Compound & Space group & Theory & Cohesive energy E$_{coh}$ from diffusion quantum Monte Carlo [eV atom⁻¹] & observed \\
\hline
SiAs4Te8 & F-43m & diffusion Monte Carlo on cohesion (with LDA's fixed nodes) & 2.66 & - \\
rock-salt sodium fluoride & - & diffusion Monte Carlo on cohesion (with LDA's fixed nodes) & 3.99 & cohesive energy = 181.8 kcal/mol \\
Ba$_2$PI & R$\bar{3}$m & diffusion Monte Carlo on cohesion (with LDA's fixed nodes) & 3.89 & - \\
BaSi(PO$_4$)$_2$ & C2/m & diffusion Monte Carlo on cohesion (with LDA's fixed nodes) & 5.89 & - \\
LiSi$_2$N$_3$ & Cmc2$_1$ & diffusion Monte Carlo on cohesion (with LDA's fixed nodes) & 5.62 & - \\
NaC6H3O4N2·2H2O & P-1 & diffusion Monte Carlo on cohesion (with LDA's fixed nodes) & 4.77 & - \\
Ba$_3$Si$_4$P$_6$ & P2$_1$/m & diffusion Monte Carlo on cohesion (with LDA's fixed nodes) & 4.19 & - \\
K$_2$B$_2$S$_7$ & C2/c & diffusion Monte Carlo on cohesion (with LDA's fixed nodes) & 3.90 & - \\